Calculated properties

DFT-PBE run on hcp titanium, +4.5% uniaxial strain along [11-20], other dimensions held finished: density of states within about 0.2 eV of the Fermi level = 1.143 states/eV per atom, mean Fermi velocity = 2.662 10⁵ m/s
DFT-PBEsol run on orthorhombic niobium vanadium ruthenium silicide (Nb2VRu3Si3) in #38 finished: density of states within about 0.2 eV of the Fermi level = 0.819 states/eV per atom